Simulation summary

Crystal  Space group  System  experiment  Functional  Ionization potential (IP) [eV]
wurtzite AlN  P63mc  (11-20) surface, 9.4 Å film  AlN (P63mc): ionisation energy = 9.5 eV (air-exposed epitaxial film, unchanged after sputter and anneal, synchrotron ARUPS)  r²SCAN+D4  6.01
Ta2O5(010) surface  No. 59  6.5 Å film  -  HSE06@PBE  6.82
PbSiGe2(11-20) surface  No. 160  4.2 Å film  -  PBE  4.65
SnGe2Te3(010) surface  No. 8  6.5 Å film  -  PW91  4.56